Computed values

## SiO2(101) surface in the α-cristobalite phase with a silanol number of 4.9 OH/nm² (single silanols), etch step (*O)2SiF2 + CH3F(g) → (*O)SiF3 + *OCH3 (CH3F breaking the Si-O back bond; once the site has reacted with 1 HF), periodic slab with a lateral area of 1.63 nm²
r2SCAN+rVV10 results
remark: not checked against measurements
adsorption energy before reaction (negative if bound): -0.47 eV
reaction energy (from the separated reactants to the product): -0.34 eV

## dimerized Si0.5Ge0.5(100)-(2×1) with all dimer atoms singly capped by hydrogen, etch step (*Ge)(*GeH)(*Si)SiH + H2O(g) → (*Ge)(*GeH)SiH(OH) + *SiH (H2O breaking the Si-Si back bond), initial d(Si–H) = 1.49 Å, d(Si–Si) = 2.36 Å, d(Si–Ge) = 2.40 and 2.45 Å at the reacting Si, 2.36 Å bond cleaved, 1.22 nm² supercell
HSE06-D3(BJ)//r2SCAN+rVV10 with a ωB97M-V cluster correction results
remark: not checked against measurements; one random arrangement of the alloy
adsorption energy before reaction (negative if bound): -0.26 eV
reaction energy (from the separated reactants to the product): -0.23 eV

## clean Si(001) 2×1, reaction SbH3(g) → SbH2* + H* (dissociative adsorption) at the two atoms of one dimer (bare Si and bare Si), 2.36 nm² slab cell
r2SCAN+rVV10 results
remark: not checked against measurements
adsorption energy before reaction (negative if bound): -0.96 eV
reaction energy (from the separated reactants to the product): -2.68 eV

## otherwise H-passivated 4H-SiC(0001) surface with bilayer-high steps, reaction SiF4(g) → SiF3* + F* (dissociative adsorption; SiF3 goes to the C atom and F to the Si atom) at an atom of a step's edge and a top atom bonded to it (bare C and bare Si), 2.62 nm² slab cell
RPBE//r2SCAN+rVV10 results
remark: not checked against measurements
adsorption energy before reaction (negative if bound): 0.16 eV
reaction energy (from the separated reactants to the product): -1.53 eV

## β-Si3N4(0001) with 6.0 NH2 and 6.0 NH per nm², etch step (*N)2(*NH)Si(NH2) + HF(g) → (*N)2(*NH)SiF + NH3(g) (HF replacing NH2), 1.50 nm² cell
RPBE//r2SCAN+rVV10 results
remark: not checked against measurements
adsorption energy before reaction (negative if bound): -0.50 eV
reaction energy (from the separated reactants to the separated products): -1.14 eV
reaction energy (from the separated reactants to the adsorbed products, before desorption): -1.18 eV
desorption energy of the gaseous product: 0.04 eV

## (110)-oriented ZnF2 surface, ligand transfer F* + Al(CH3)3 → CH3* + AlF(CH3)2, which hands CH3 to a top Zn atom (originally bonded to 5 F), lateral cell area of 1.65 nm²
RPBE//r2SCAN+rVV10 results
remark: not checked against measurements
adsorption energy before reaction (negative if bound): -0.08 eV
reaction energy (from the separated reactants to the separated products): 0.11 eV

## β-Ga2O3 (010), clean surface, ligand transfer O* + SO2Cl2 → O-SO2Cl* + Cl*, which hands Cl to a top Ga atom (originally bonded to 3 O), lateral cell area of 1.37 nm²
RPBE//r2SCAN+rVV10 results
remark: not checked against measurements; the surface is metastable, as it has a lower form
adsorption energy before reaction (negative if bound): 0.11 eV
reaction energy (from the separated reactants to the product): -2.27 eV

## clean (001) facet of m-HfO2, etch step CF3I(g) → CF3 (on 1 O) + I (on 2 Hf) (CF3I breaking its C-I bond), lateral cell area of 1.06 nm²
ωB97M-V//r2SCAN+rVV10 results
remark: not checked against measurements; the surface is metastable, as it has a lower form
adsorption energy before reaction (negative if bound): -0.75 eV
reaction energy (from the separated reactants to the product): -3.31 eV